{"formula": "SiHCl₃/cubic TaN(100) adsorption system (bare surface, distorted)", "case": "coverage 0.65 per nm², intact", "xc": "rev-vdW-DF2", "remark": "partly dissociated, with a bond stretched by over 18%; the thin slab distorts; the surface is metastable, as it has a lower form; at best metastable, as a reacted form is lower in r2SCAN+rVV10", "shortest interfacial Cl-Ta bond, adsorbate Cl to substrate Ta [Å]": 2.52}
{"formula": "CH3Cl adsorbed on Si-terminated TaSi2(10-12)", "xc": "rev-vdW-DF2", "nearest-neighbour Cl_ads–Ta_surf distance [Å]": 2.79, "longest carbon-hydrogen bond length in the adsorbate [Å]": 1.10, "length of the C–Cl bond in the adsorbed state [Å]": 1.81}